Task: estimate the DFT-PBEsol result for Mg2CdZn4O7 [R3m, rhombohedral] (-4.5% uniaxial strain along [0001], other dimensions held).
Answer: hole mass (harmonic mean over directions) 0.553 m_e, energy relative to the unstrained cell 18.64 meV/atom and uniaxial stress, positive in tension -10.37 GPa